First-principles data

- dissociation of adsorbed HCOOH into adsorbed HCO and OH on Rh(111) with 1.9 cyclopentadienyl (Cp) per nm² already adsorbed, 1.57 nm² surface supercell: optB88-vdW//rev-vdW-DF2 (remark: not checked against measurements; an adsorbed state may be short-lived) reaction energy (each species adsorbed separately) -0.14 eV